DFT results

| crystal | space group | functional | remark | ΔE_mix vs. Cmmm MoSiGe and Cmmm WSiGe [meV/atom] |
|---|---|---|---|---|
| MoWSi2Ge2 | Cmmm | optB88-vdW | doubtful: it includes the strain energy of another functional's geometry | 1.993 |